r²SCAN gives MgRh3B in Imm2, #44 a small-sphere absorption in water over the 400–700 nm range of 15 μm²/μm³ and a small-sphere absorption in water over the 700–1350 nm range of 4.1 μm²/μm³. r²SCAN gives Cu12ZnGe3 in P4/mmm, #123 a small-sphere absorption in water over the 400–700 nm range of 26 μm²/μm³ and a small-sphere absorption in water over the 700–1350 nm range of 1.5 μm²/μm³. r²SCAN predicts that Ca3Ga2Sn4 in C2/m, #12 has a small-sphere absorption in water over the 400–700 nm range of 12 μm²/μm³ and a small-sphere absorption in water over the 700–1350 nm range of 6.3 μm²/μm³. r²SCAN predicts that YSnGe2 in P4/mmm, #123 has a small-sphere absorption in water over the 400–700 nm range of 11 μm²/μm³ and a small-sphere absorption in water over the 700–1350 nm range of 2.4 μm²/μm³.